First-principles data

Task: estimate the transition-state theory on optB88-vdW//r²SCAN+rVV10 (no better than guessing on published processes) result for the initial uptake of MoCl5 after the inhibitor butanethiol (100 Pa; a layer with a one-molecule gap in each cell wherever it stays) on natively oxidised molybdenum (modelled by amorphous MoO3 with 4.1 OH per square nanometre) against amorphous SiO2 with 4.1 OH per square nanometre (partial pressure of the precursor: 10 Pa) (remark: r2SCAN+rVV10 missed its lab check on sticking probabilities; first steps on ideal surfaces, not a film's selectivity; one patch of a glass that a learned potential made; the slab has a lower form; this approach missed its lab check on selectivity; uptake on SiO2 may be too low; uptake on oxidised Mo is rough).
Answer: log₁₀ of the uptake-rate ratio of oxidized Mo to SiO2 at 250 °C 0.0 and log₁₀ of the uptake-rate ratio of oxidized Mo to SiO2 at 400 °C 0.1